Task: estimate the r2SCAN+U+rVV10 result for FeBrCl2 (C2/c).
Answer: net magnetization 0.00 μB/atom

Task: estimate the fully quasi-harmonic phonons in HSE06 (with r2SCAN's k-mesh correction) result for Ca₃Ga₂N₄ (C2/c).
Answer: α_V/3 (300 K, full QHA, HSE06) 10.5 ppm/K

Task: estimate the DFT (r2SCAN) result for AgMg₂GaSe₄ (2 1 1) (I4̄2m).
Answer: specific surface energy 0.57 J/m²

Q: What does DFT (r2SCAN) give for NiAs₂O₆ (101̄2) (P3̄1m)?
A: The specific surface energy is 0.91 J/m².

Q: What does r2SCAN with independent particles and HSE06's gap give for Rh2O3(II)-type In₂O₃?
A: The spread in the absorption edge across light polarizations is 0.05 eV, the ion-clamped dielectric constant within the independent-particle approximation (IPA) is 4.22, the photovoltaic efficiency limit for an absorber thickness of 500 nm is 4.6 % and the linear absorption coefficient at a wavelength of 589 nm is 0.00 per μm.
When In2O3 (bixbyite, Ia-3) is measured, the electronic permittivity is 4.6.

Task: estimate the hybrid DFT (HSE06) result for SrZrO3 (Pnma).
Answer: theoretical E_g 5.33 eV

Q: What does r2SCAN with independent particles and HSE06's gap give for HgTeO3 (P-1) (gap: HSE06, wavelength: 589, thickness: 500)?
A: The spread in the absorption edge across light polarizations is 0.11 eV, the linear absorption coefficient at a wavelength of 589 nm is 0.00 per μm, the photovoltaic efficiency limit for an absorber thickness of 500 nm is 0.1 %, the ion-clamped dielectric constant within the independent-particle approximation (IPA) is 4.56 and the Abbe number (ν_d) is 20.8.

Q: What does DFT (r2SCAN) give for Heusler Co₂HfGa?
A: The largest atomic magnetic moment is 1.22 μB, the magnetization is 0.00 T, the magnitude of the spin polarisation of the Fermi-level density of states is 0.00 % and the energy by which FM order is favored over the best competing order is -58 meV per magnetic atom.
When it is measured, the saturation moment per atom is 0.135 μB (L2_1).

Task: estimate the HSE06+D3 result for Pb₂Bi₂Se₅ (P3̄m1).
Answer: frequency of the highest optical mode at Γ calculated with the HSE06 hybrid functional, neglecting LO–TO splitting 183 cm-1, HSE06 intensity of the strongest IR band as a share of the total IR intensity 76 %, IR intensity of the strongest mode (HSE06) 3785 km/mol per formula unit, ΣI_IR/V (all modes, HSE06) 20.17 km/mol per Å³ and position of the strongest IR peak (HSE06) 74 cm-1

Q: What does r2SCAN0 give for Na2SnF6 (P42/mnm)?
A: The theoretical E_g is 9.21 eV.

Q: What does hybrid DFT (HSE06) give for BaW₂O₆ (Cmcm)?
A: The theoretical E_g is 0.00 eV.

Task: estimate the DFT (r2SCAN) result for TiMn₂Ga₅ (I4/mmm).
Answer: ΔE_f -0.31 eV per atom